DFT results

| compound | space group | system | theory | result |
|---|---|---|---|---|
| Mg₃Pd₄Ga | I4/mmm | (001) surface, top layer a half layer of MgGa, then 2 Pd | DFT (r2SCAN) | perpendicular relaxation of the outermost magnesium atoms away from the slab's central plane -0.17 Å; perpendicular relaxation of the outermost gallium atoms away from the slab's central plane -0.43 Å |
| Sc₄As₃Se | Cmmm | (201) surface, top layer Sc₄As₃Se, then Sc₄As₃Se | DFT (r2SCAN) | perpendicular relaxation of the outermost scandium atoms away from the slab's central plane -0.15 Å; perpendicular relaxation of the outermost arsenic atoms away from the slab's central plane 0.11 Å; perpendicular relaxation of the outermost selenium atoms away from the slab's central plane 0.09 Å |
| Ba3Al2Ge2 | Immm | (013) surface, ending in Ba over Al | DFT (r2SCAN) | perpendicular relaxation of the outermost barium atoms away from the slab's central plane -0.15 Å |
| α-cristobalite germanium oxide | - | (001) surface, top layer O, then Ge | DFT (r2SCAN) | perpendicular relaxation of the outermost oxygen atoms away from the slab's central plane 0.22 Å |
| BaZnO2 | P3121 | (01-12) surface, ending in O over O and Zn | DFT (r2SCAN) | perpendicular relaxation of the outermost oxygen atoms away from the slab's central plane -0.29 Å |
| AlB2-type MgB2 | P6/mmm | (10-11) surface, ending in B over Mg | DFT (r2SCAN) | perpendicular relaxation of the outermost boron atoms away from the slab's central plane -0.14 Å |
| Sc₃Ir₄Al | Pmmm | (011) surface, top layer a half layer of IrAl, then ScIr | DFT (r2SCAN) | perpendicular relaxation of the outermost iridium atoms away from the slab's central plane -0.20 Å; perpendicular relaxation of the outermost aluminum atoms away from the slab's central plane -0.39 Å |
| perovskite cupric selenite | - | (101) surface, top layer O, then 2 Se, 2 O and 2 O | DFT (r2SCAN) | perpendicular relaxation of the outermost oxygen atoms away from the slab's central plane -0.16 Å |
| GdFe2Si2 | I4/mmm | (101) surface, ending in half a plane of Gd over Fe | DFT (r2SCAN) | perpendicular relaxation of the outermost gadolinium atoms away from the slab's central plane -0.25 Å |
| Ba2Mg3Si4 | C2/m | (001) surface, ending in Si over Ba | DFT (r2SCAN) | perpendicular relaxation of the outermost silicon atoms away from the slab's central plane -0.03 Å |
| Ti4NbC4 | I4/m | (110) surface, ending in half a plane of Nb over TiC | DFT (r2SCAN) | perpendicular relaxation of the outermost niobium atoms away from the slab's central plane -0.18 Å |
| PrCuIn | P-62m | (10-10) surface, top layer Pr, then Cu | DFT (r2SCAN) | perpendicular relaxation of the outermost praseodymium atoms away from the slab's central plane -0.18 Å |
| Mg₃Ru₂ | P4₁32 | (110) surface, top layer a half layer of Mg, then Mg, 2 Mg and 2 Ru | DFT (r2SCAN) | perpendicular relaxation of the outermost magnesium atoms away from the slab's central plane 0.02 Å |
| BaCoP₂O₇ | P-1 | (010) surface, top layer O, then O and O | r2SCAN+U | perpendicular relaxation of the outermost oxygen atoms away from the slab's central plane -0.07 Å |
| YCo₄B₄ | P4₂/nmc | (100) surface, top layer B, then a half layer of Co and YCo₂B₂ | DFT (r2SCAN) | perpendicular relaxation of the outermost boron atoms away from the slab's central plane -0.39 Å |
| Ba2BiIrO6 | P-1 | (111) surface, ending in half a plane of Bi over Ba | DFT (r2SCAN) | perpendicular relaxation of the outermost bismuth atoms away from the slab's central plane -0.14 Å |
| Sr2NiWO6 | I4/m | (101) surface, ending in half a plane of Ni over O | r2SCAN+U | perpendicular relaxation of the outermost nickel atoms away from the slab's central plane -0.51 Å |
| RuIrO4 | I41md | (110) surface, ending in 2 O over RuIr | DFT (r2SCAN) | perpendicular relaxation of the outermost oxygen atoms away from the slab's central plane 0.06 Å |
| CoNi₃Si₄ | P2₁/m | (100) surface, top layer a half layer of Ni, then Si | DFT (r2SCAN) | perpendicular relaxation of the outermost nickel atoms away from the slab's central plane -0.08 Å |
| V3Al | Pm-3n | (100) surface, ending in half a plane of V over V2Al | DFT (r2SCAN) | perpendicular relaxation of the outermost vanadium atoms away from the slab's central plane -0.04 Å |
| SrAu₅ | P6/mmm | (11-21) surface, top layer a half layer of Au, then SrAu₄ | DFT (r2SCAN) | perpendicular relaxation of the outermost gold atoms away from the slab's central plane -0.51 Å |
| URhGa₅ | P4/mmm | (001) surface, top layer a half layer of Rh, then 2 Ga | DFT (r2SCAN) | perpendicular relaxation of the outermost rhodium atoms away from the slab's central plane -0.74 Å |
| CoAuS₂ | R-3m | (01-15) surface, top layer a half layer of Au, then S | DFT (r2SCAN) | perpendicular relaxation of the outermost gold atoms away from the slab's central plane -0.85 Å |
| YPd₂Ga₃ | P6/mmm | (10-11) surface, top layer a half layer of Ga, then Pd | DFT (r2SCAN) | perpendicular relaxation of the outermost gallium atoms away from the slab's central plane -0.06 Å |